Computed values

[r²SCAN+rVV10] Cu1 La2 Na1 S4 (Cmcm): average Na Bader charge = 0.90 e, average La Bader charge = 1.87 e, average Cu Bader charge = 0.43 e, average S Bader charge = -1.27 e
[r²SCAN] Ca1 Ga4 Pt2 Sr1 (Amm2): average Sr Bader charge = 1.37 e, average Ca Bader charge = 1.41 e, average Pt Bader charge = -1.57 e, average Ga Bader charge = 0.09 e